Task: estimate the r2SCAN+rVV10 result for Cs₃NaNp₂S₆ (#12).
Answer: n-type DOS effective mass 12 m_0, electron effective density of states (Nc) at 300 K 1e+21 cm⁻³, energy separation to the next conduction band of the same spin 0.03 eV, m_h* 10 m_0, hole density-of-states effective mass 11 m_0 and effective density of states for holes at T = 300 K 9.2e+20 cm⁻³

Q: What does r2SCAN+U give for TaVO₄ (#13)?
A: The n-type DOS effective mass is 5.1 m_0, the electron effective density of states (Nc) at 300 K is 2.9e+20 cm⁻³, the energy separation to the next conduction band of the same spin is 0.00 eV, the m_h* is 7.4 m_0, the hole density-of-states effective mass is 8.8 m_0 and the effective density of states for holes at T = 300 K is 6.6e+20 cm⁻³.

Q: What does r2SCAN+rVV10 give for Bi₃InS₆ (#36)?
A: The n-type DOS effective mass is 1.2 m_0, the electron effective density of states (Nc) at 300 K is 3.4e+19 cm⁻³, the energy separation to the next conduction band is 0.00 eV, the m_h* is 1.7 m_0, the hole density-of-states effective mass is 8.0 m_0 and the effective density of states for holes at T = 300 K is 5.7e+20 cm⁻³.

Q: What does r2SCAN+rVV10 give for C₁₄H₆Cl₂CuN₂O₈ (#2)?
A: The n-type DOS effective mass is 19 m_0, the electron effective density of states (Nc) at 300 K is 2.1e+21 cm⁻³, the energy separation to the next conduction band of the same spin is 0.00 eV, the m_h* is 4.5 m_0, the hole density-of-states effective mass is 5.7 m_0 and the effective density of states for holes at T = 300 K is 3.4e+20 cm⁻³.

Task: estimate the r2SCAN+rVV10 result for Li₃Sm₂YTe₆ (#12).
Answer: n-type DOS effective mass 1.0 m_0, electron effective density of states (Nc) at 300 K 2.7e+19 cm⁻³, energy separation to the next conduction band 0.38 eV, m_h* 0.55 m_0, hole density-of-states effective mass 1.2 m_0 and effective density of states for holes at T = 300 K 3.2e+19 cm⁻³

Q: What does r2SCAN+rVV10 give for K₃PmY₂S₆ (#12)?
A: The n-type DOS effective mass is 1.4 m_0, the electron effective density of states (Nc) at 300 K is 4.2e+19 cm⁻³, the energy separation to the next conduction band is 0.45 eV, the m_h* is 0.93 m_0, the hole density-of-states effective mass is 1.7 m_0 and the effective density of states for holes at T = 300 K is 5.5e+19 cm⁻³.

Q: What does r2SCAN give for Ra₂La₂MgTi₃O₁₂ (#166)?
A: The n-type DOS effective mass is 3.8 m_0, the electron effective density of states (Nc) at 300 K is 1.9e+20 cm⁻³, the energy separation to the next conduction band is 0.00 eV, the m_h* is 2.1 m_0, the hole density-of-states effective mass is 3.3 m_0 and the effective density of states for holes at T = 300 K is 1.5e+20 cm⁻³.

Q: What does r2SCAN+rVV10 give for Tl₃Y₃SnS₈ (#166)?
A: The n-type DOS effective mass is 0.86 m_0, the electron effective density of states (Nc) at 300 K is 2e+19 cm⁻³, the energy separation to the next conduction band is 1.64 eV, the m_h* is 0.45 m_0, the hole density-of-states effective mass is 0.56 m_0 and the effective density of states for holes at T = 300 K is 1e+19 cm⁻³.

Task: estimate the r2SCAN result for Ba₂CaPbF₈ (#139).
Answer: n-type DOS effective mass 0.99 m_0, electron effective density of states (Nc) at 300 K 2.5e+19 cm⁻³, energy separation to the next conduction band 0.98 eV, m_h* 2.9 m_0, hole density-of-states effective mass 5.6 m_0 and effective density of states for holes at T = 300 K 3.4e+20 cm⁻³

Task: estimate the r2SCAN+rVV10 result for ZrSnCl₆ (#148).
Answer: n-type DOS effective mass 1.9 m_0, electron effective density of states (Nc) at 300 K 6.6e+19 cm⁻³, energy separation to the next conduction band 0.29 eV, m_h* 2.2 m_0, hole density-of-states effective mass 7.2 m_0 and effective density of states for holes at T = 300 K 4.9e+20 cm⁻³

Task: estimate the r2SCAN result for Li₄RhO₄ (#2).
Answer: n-type DOS effective mass 2.7 m_0, electron effective density of states (Nc) at 300 K 1.1e+20 cm⁻³, energy separation to the next conduction band of the same spin 2.26 eV, exchange splitting between the conduction band minima of the two spin channels 1.97 eV, m_h* 4.5 m_0 and hole density-of-states effective mass 5.3 m_0

Q: What does r2SCAN give for BeZnGe₂As₄ (#82)?
A: The n-type DOS effective mass is 0.37 m_0, the electron effective density of states (Nc) at 300 K is 5.7e+18 cm⁻³, the energy separation to the next conduction band is 0.26 eV, the m_h* is 0.33 m_0, the hole density-of-states effective mass is 0.89 m_0 and the effective density of states for holes at T = 300 K is 2.1e+19 cm⁻³.